Calculated properties

GGA-PBE gives a (10-10) slab of hexagonal C2SiTi (P63mc, no. 186) (film thickness 8.3 Å) a theoretical lowest direct bandgap of 0.566 eV. GLLB-SC gives tetragonal AlB2N3 (I-4m2, no. 119) a theoretical lowest direct bandgap of 5.796 eV. HSE06@PBE gives a (10-10) slab of hexagonal As2Ga3P (P63mc, no. 186) (film thickness 3.4 Å) a theoretical lowest direct bandgap of 2.631 eV. PBE+D3(BJ) gives a freestanding sheet of tetragonal tungsten trisulfide (P4/ncc, no. 130) (2L) a theoretical lowest direct bandgap of 1.068 eV.